Calculated properties

BaScAgSe3 (P21/m, no. 11) by DFT (r2SCAN) => formation energy -1.69 eV/atom
BaSr2Lu4O9 (R32, no. 155) by DFT (PBEsol) => formation energy -3.30 eV/atom
Cs2KIrH6 (Fm-3m, no. 225) by PET-MAD-S 1.6 (machine-learned potential) => formation energy -0.43 eV/atom
LaLuRh5B4 (Fmm2, no. 42) by DFT (r2SCAN) => formation energy -0.75 eV/atom
IrRuPtNiSi4 (Ima2, no. 46) by DFT (r2SCAN) => formation energy -0.52 eV/atom
MgBi2F12 (P-1, no. 2) by PET-MAD-S 1.6+D3(BJ) (machine-learned potential) => formation energy -2.39 eV/atom
Ir2Si (Pnma) by MACE-MPA-0 (machine-learned potential) => formation energy -0.47 eV/atom
Zr8Ga4BC3 (R-3m, no. 166) by DFT (PBEsol) => formation energy -0.72 eV/atom
Rh3Ga (Pm-3m, no. 221) by AM05 (remark: doubtful: it includes the strain energy of another functional's geometry) => formation energy -0.26 eV/atom
Ru6Pt (R-3m, no. 166) by hybrid DFT (HSE06) (remark: doubtful: it includes the strain energy of another functional's geometry) => formation energy 0.12 eV/atom
ordered In0.5Ga0.5S (C2/c, no. 15) by hybrid DFT (HSE06) (remark: doubtful: it includes the strain energy of another functional's geometry) => formation energy -0.61 eV/atom
ScGa2N3 (Cmc21, no. 36) by N12 (remark: doubtful: it includes the strain energy of another functional's geometry) => formation energy -0.77 eV/atom
SiSO (I212121, no. 24) by WC => formation energy -1.61 eV/atom
SrCa2Te3 (Immm, no. 71) by DFT-LDA (remark: doubtful: it includes the strain energy of another functional's geometry) => formation energy -1.70 eV/atom
ordered Ge0.5Si0.5O2 (P-421m, no. 113) by MACE-MPA-0 (machine-learned potential) => formation energy -2.27 eV/atom
BiSb5Se9 (P31m, no. 157) by rev-vdW-DF2 => formation energy -0.28 eV/atom